Sc-Ru-Sn compound Sc₃Ru₄Sn (space group Im3̄m, cubic), gap: HSE06, wavelength: 365, period: 100, width: 30, height: 150 by an index that was given by hand (remark: with an index that was given by hand) → wire-grid transmittance at 365 nm 58 %, film's refractive index n at 365 nm 4.01, film's extinction coefficient k at 365 nm 2.43